Crystal; Case; Functional; Adhesion energy between the two layers [J m-2]
SbNbC2; atomically thin sheet, bilayer, 0° twist, Sb atop Nb; PBE+D3(BJ); 0.900
indium monosulfide; atomically thin sheet, two monolayers stacked with a 180° twist, sulfur over hollow sites; PBE+D3(BJ); 0.290